Task: estimate the r2SCAN+U result for the nickel vanadium oxide NiV3O8 [P1] (remark: without scattering by spins).
Answer: κL along a at room temperature (BTE, r2SCAN+U) 5.41 W/m-K, b-axis κL at room temperature from the phonon BTE with r2SCAN+U 4.41 W/m-K, phonon thermal conductivity in the c direction at room temperature from the BTE with r2SCAN+U force constants 4.43 W/m-K, phonon thermal conductivity κph in the direction where it is highest, from the Boltzmann equation with r2SCAN+U at room temperature 5.49 W/m-K and directionally averaged isotopically pure lattice thermal conductivity κ_lat at room temperature from the Boltzmann transport equation with r²SCAN+U 4.81 W/m-K

Q: What does r2SCAN+U give for CoCr(BO3)2 [P2/c] (remark: without scattering by spins)?
A: The κL along a at room temperature (BTE, r2SCAN+U) is 39.20 W/m-K, the b-axis κL at room temperature from the phonon BTE with r2SCAN+U is 41.12 W/m-K, the phonon thermal conductivity in the c direction at room temperature from the BTE with r2SCAN+U force constants is 34.81 W/m-K, the phonon thermal conductivity κph in the direction where it is highest, from the Boltzmann equation with r2SCAN+U at room temperature is 41.12 W/m-K and the directionally averaged isotopically pure lattice thermal conductivity κ_lat at room temperature from the Boltzmann transport equation with r²SCAN+U is 38.68 W/m-K.

Q: What does r2SCAN+U give for the magnesium nickel oxide Mg7NiO8 [P4/mmm] (remark: without scattering by spins)?
A: The κL along a at room temperature (BTE, r2SCAN+U) is 35.50 W/m-K, the b-axis κL at room temperature from the phonon BTE with r2SCAN+U is 35.50 W/m-K, the phonon thermal conductivity in the c direction at room temperature from the BTE with r2SCAN+U force constants is 33.93 W/m-K, the phonon thermal conductivity κph in the direction where it is highest, from the Boltzmann equation with r2SCAN+U at room temperature is 35.50 W/m-K and the directionally averaged isotopically pure lattice thermal conductivity κ_lat at room temperature from the Boltzmann transport equation with r²SCAN+U is 36.85 W/m-K.

Task: estimate the r2SCAN+U result for Sr2Cu(PO4)2 [C2/m] (remark: without scattering by spins).
Answer: κL along a at room temperature (BTE, r2SCAN+U) 2.98 W/m-K, b-axis κL at room temperature from the phonon BTE with r2SCAN+U 3.20 W/m-K, phonon thermal conductivity in the c direction at room temperature from the BTE with r2SCAN+U force constants 2.46 W/m-K, phonon thermal conductivity κph in the direction where it is highest, from the Boltzmann equation with r2SCAN+U at room temperature 3.20 W/m-K and directionally averaged isotopically pure lattice thermal conductivity κ_lat at room temperature from the Boltzmann transport equation with r²SCAN+U 2.89 W/m-K

Q: What does r2SCAN+U give for the gadolinium titanium oxide GdTiO3 [Pnma] (remark: without scattering by spins)?
A: The κL along a at room temperature (BTE, r2SCAN+U) is 6.80 W/m-K, the b-axis κL at room temperature from the phonon BTE with r2SCAN+U is 6.32 W/m-K, the phonon thermal conductivity in the c direction at room temperature from the BTE with r2SCAN+U force constants is 6.44 W/m-K, the phonon thermal conductivity κph in the direction where it is highest, from the Boltzmann equation with r2SCAN+U at room temperature is 6.80 W/m-K and the directionally averaged isotopically pure lattice thermal conductivity κ_lat at room temperature from the Boltzmann transport equation with r²SCAN+U is 6.58 W/m-K.

Q: What does r2SCAN+U give for the magnesium nickel oxide MgNiO2 [P42/mmc] (remark: without scattering by spins)?
A: The κL along a at room temperature (BTE, r2SCAN+U) is 39.55 W/m-K, the b-axis κL at room temperature from the phonon BTE with r2SCAN+U is 39.55 W/m-K, the phonon thermal conductivity in the c direction at room temperature from the BTE with r2SCAN+U force constants is 40.57 W/m-K, the phonon thermal conductivity κph in the direction where it is highest, from the Boltzmann equation with r2SCAN+U at room temperature is 40.57 W/m-K and the directionally averaged isotopically pure lattice thermal conductivity κ_lat at room temperature from the Boltzmann transport equation with r²SCAN+U is 40.95 W/m-K.

Q: What does r2SCAN+U give for the silver titanium oxide Ag2TiO3 [P63]?
A: The κL along a at room temperature (BTE, r2SCAN+U) is 2.03 W/m-K, the b-axis κL at room temperature from the phonon BTE with r2SCAN+U is 2.03 W/m-K, the phonon thermal conductivity in the c direction at room temperature from the BTE with r2SCAN+U force constants is 1.88 W/m-K, the phonon thermal conductivity κph in the direction where it is highest, from the Boltzmann equation with r2SCAN+U at room temperature is 2.03 W/m-K, the r2SCAN+U BTE phonon MFP at 50% thermal conductivity accumulation at room temperature is 3.6 nm and the directionally averaged isotopically pure lattice thermal conductivity κ_lat at room temperature from the Boltzmann transport equation with r²SCAN+U is 1.99 W/m-K.

Task: estimate the r2SCAN+U result for the magnesium nickel oxide Mg2Ni3O8 [C2/m].
Answer: κL along a at room temperature (BTE, r2SCAN+U) 17.83 W/m-K, b-axis κL at room temperature from the phonon BTE with r2SCAN+U 29.67 W/m-K, phonon thermal conductivity in the c direction at room temperature from the BTE with r2SCAN+U force constants 30.00 W/m-K, phonon thermal conductivity κph in the direction where it is highest, from the Boltzmann equation with r2SCAN+U at room temperature 30.09 W/m-K, r2SCAN+U BTE phonon MFP at 50% thermal conductivity accumulation at room temperature 69.6 nm and directionally averaged isotopically pure lattice thermal conductivity κ_lat at room temperature from the Boltzmann transport equation with r²SCAN+U 25.79 W/m-K

Q: What does r2SCAN+U give for the lanthanum molybdenum oxide LaMoO4 [C2/c] (remark: without scattering by spins)?
A: The κL along a at room temperature (BTE, r2SCAN+U) is 3.12 W/m-K, the b-axis κL at room temperature from the phonon BTE with r2SCAN+U is 2.58 W/m-K, the phonon thermal conductivity in the c direction at room temperature from the BTE with r2SCAN+U force constants is 3.38 W/m-K, the phonon thermal conductivity κph in the direction where it is highest, from the Boltzmann equation with r2SCAN+U at room temperature is 3.48 W/m-K and the directionally averaged isotopically pure lattice thermal conductivity κ_lat at room temperature from the Boltzmann transport equation with r²SCAN+U is 3.07 W/m-K.

Task: estimate the r2SCAN+U result for WSi2O6 [C2/c] (remark: without scattering by spins).
Answer: κL along a at room temperature (BTE, r2SCAN+U) 5.39 W/m-K, b-axis κL at room temperature from the phonon BTE with r2SCAN+U 4.22 W/m-K, phonon thermal conductivity in the c direction at room temperature from the BTE with r2SCAN+U force constants 7.71 W/m-K, phonon thermal conductivity κph in the direction where it is highest, from the Boltzmann equation with r2SCAN+U at room temperature 7.71 W/m-K and directionally averaged isotopically pure lattice thermal conductivity κ_lat at room temperature from the Boltzmann transport equation with r²SCAN+U 5.70 W/m-K

Q: What does r2SCAN+U give for the barium manganese tantalum oxide Ba2MnTaO6 [I4/mmm] (remark: without scattering by spins)?
A: The κL along a at room temperature (BTE, r2SCAN+U) is 7.64 W/m-K, the b-axis κL at room temperature from the phonon BTE with r2SCAN+U is 7.64 W/m-K, the phonon thermal conductivity in the c direction at room temperature from the BTE with r2SCAN+U force constants is 5.28 W/m-K, the phonon thermal conductivity κph in the direction where it is highest, from the Boltzmann equation with r2SCAN+U at room temperature is 7.64 W/m-K and the directionally averaged isotopically pure lattice thermal conductivity κ_lat at room temperature from the Boltzmann transport equation with r²SCAN+U is 6.88 W/m-K.

Task: estimate the r2SCAN+U result for the zinc tungsten oxide Zn2W3O8 [P213].
Answer: κL along a at room temperature (BTE, r2SCAN+U) 7.31 W/m-K, b-axis κL at room temperature from the phonon BTE with r2SCAN+U 7.31 W/m-K, phonon thermal conductivity in the c direction at room temperature from the BTE with r2SCAN+U force constants 7.31 W/m-K, phonon thermal conductivity κph in the direction where it is highest, from the Boltzmann equation with r2SCAN+U at room temperature 7.31 W/m-K, r2SCAN+U BTE phonon MFP at 50% thermal conductivity accumulation at room temperature 129.9 nm and directionally averaged isotopically pure lattice thermal conductivity κ_lat at room temperature from the Boltzmann transport equation with r²SCAN+U 7.35 W/m-K

Task: estimate the r2SCAN+U result for the iron chromium oxide Fe2Cr3O12 [Pbcn] (remark: without scattering by spins).
Answer: κL along a at room temperature (BTE, r2SCAN+U) 2.85 W/m-K, b-axis κL at room temperature from the phonon BTE with r2SCAN+U 3.13 W/m-K, phonon thermal conductivity in the c direction at room temperature from the BTE with r2SCAN+U force constants 3.99 W/m-K, phonon thermal conductivity κph in the direction where it is highest, from the Boltzmann equation with r2SCAN+U at room temperature 3.99 W/m-K and directionally averaged isotopically pure lattice thermal conductivity κ_lat at room temperature from the Boltzmann transport equation with r²SCAN+U 3.35 W/m-K

Q: What does r2SCAN+U give for Ba2La4CuPtO10 [Cmmm] (remark: without scattering by spins)?
A: The κL along a at room temperature (BTE, r2SCAN+U) is 2.42 W/m-K, the b-axis κL at room temperature from the phonon BTE with r2SCAN+U is 2.35 W/m-K, the phonon thermal conductivity in the c direction at room temperature from the BTE with r2SCAN+U force constants is 2.87 W/m-K, the phonon thermal conductivity κph in the direction where it is highest, from the Boltzmann equation with r2SCAN+U at room temperature is 2.87 W/m-K and the directionally averaged isotopically pure lattice thermal conductivity κ_lat at room temperature from the Boltzmann transport equation with r²SCAN+U is 2.55 W/m-K.

Task: estimate the r2SCAN+U result for Y3VO6 [R-3] (remark: without scattering by spins).
Answer: κL along a at room temperature (BTE, r2SCAN+U) 4.58 W/m-K, b-axis κL at room temperature from the phonon BTE with r2SCAN+U 4.58 W/m-K, phonon thermal conductivity in the c direction at room temperature from the BTE with r2SCAN+U force constants 4.34 W/m-K, phonon thermal conductivity κph in the direction where it is highest, from the Boltzmann equation with r2SCAN+U at room temperature 4.58 W/m-K and directionally averaged isotopically pure lattice thermal conductivity κ_lat at room temperature from the Boltzmann transport equation with r²SCAN+U 4.50 W/m-K

Q: What does r2SCAN+U give for the calcium vanadium oxide Ca2V3O8 [C2/m] (remark: without scattering by spins)?
A: The κL along a at room temperature (BTE, r2SCAN+U) is 5.49 W/m-K, the b-axis κL at room temperature from the phonon BTE with r2SCAN+U is 5.52 W/m-K, the phonon thermal conductivity in the c direction at room temperature from the BTE with r2SCAN+U force constants is 6.23 W/m-K, the phonon thermal conductivity κph in the direction where it is highest, from the Boltzmann equation with r2SCAN+U at room temperature is 6.37 W/m-K and the directionally averaged isotopically pure lattice thermal conductivity κ_lat at room temperature from the Boltzmann transport equation with r²SCAN+U is 5.80 W/m-K.